PBEsol predicts that a Pb_In center in YSc2In2N5 (R-3m) (on 1 of 6 sublattice sites) (remark: doubtful: it includes the strain energy of another functional's geometry) has a substitution energy E_sub of 2.37 eV.

PBE+D3(BJ) predicts that a P_S center in PtSSe (P-3m1) (on 1 of 8 sublattice sites) has an a-axis lattice constant of 3.671 angstrom, a c lattice constant of 9.442 angstrom, an average distance from the dopant site to its 3 nearest neighbors of 2.421 angstrom and a change in average atomic volume of -0.922 %.

LDA predicts that a sheet of MnPSe3 (R-3) (2 layers) (remark: not the ground state) has a WF of 4.94 eV.

Measurements on S (Fddd) find a work function of 5.4 eV. PBE+D3(BJ) gives a (001)-oriented S surface (Cmmm) (12.9 Å thin film) a WF of 5.75 eV.

LDA gives N substituting for S (site 1 of 4) in TaNb3S4Se4 (P3m1) (25% N) an electronic density of states near the Fermi level (within about 0.4 eV) of 0.571 states/eV per atom.

MACE-MPA-0 (machine-learned potential) gives PtPdNi2Si4 (Pm) a cell volume per atom of 13.5 Å^3/atom.

PBE predicts that TiN (I4/mmm) ((001) biaxial strain, ε∥ = +3.6%) has an electronic density of states near the Fermi level (within about 0.4 eV) of 0.467 states/eV per atom.

SevenNet-l3i5 (machine-learned potential) predicts that N substituting for O (3-fold site) in BaCaTi2O6 (Amm2) (1 in 18) has a substitution energy E_sub of 4.90 eV.

LDA predicts that HfGeSi4N8 (Pm) has a calculated density of 4.887 g/cc, a mean nearest-neighbour distance of 1.752 angstrom, an a-axis lattice constant of 7.845 angstrom, a length of lattice vector b of 2.994 angstrom, a c lattice constant of 7.877 angstrom and a cell angle beta (conventional cell) of 119.2 °.

PBEsol predicts that a neutral V_Si center (site 6 of 6) in Sn2Si3 (R3m) (30 atoms per supercell) has an average outward movement of the atoms coordinating the defect site of -0.459 angstrom and a maximum change in position of a host atom of 0.780 angstrom.

PW91 predicts that a (110)-oriented RuCuAl surface (F-43m) (4.0 Å thin film) has an electron affinity χ of 4.26 eV.

PET-OMat-S (machine-learned potential) gives In2GaAl2P5 (Cm) a VRH shear modulus G of 40.41 GPa, a VRH Young's modulus of 101.9 GPa, an isotropic Poisson ratio (VRH) of 0.260, an empirical Vickers hardness estimate of 6.102 GPa, a polycrystalline longitudinal sound velocity of 5.815 km/s and a polycrystalline shear wave velocity of 3.310 km/s.

r²SCAN predicts that HfZr3Ni7Ge6 (R-3m) (remark: doubtful: it includes the strain energy of another functional's geometry) has a mixing energy relative to Hf4Ni7Ge6 and Zr4Ni7Ge6 in the Im-3m structure of -0.812 meV/atom.

PBEsol predicts that the (110) surface of C (Fd-3m) (10.1 Å film, hydrogen-capped) has a VBM depth below vacuum of 3.06 eV.

HSE06@PBE gives the (010) surface of InGaAlAs3 (Cm) (6.2 Å film) a VBM depth below vacuum of 5.46 eV.

revPBE gives a (10-10)-oriented Re2N surface (P63/mmc) (9.9 Å thin film) an electronic density of states near the Fermi level (within about 0.2 eV) of 0.548 states/eV per atom.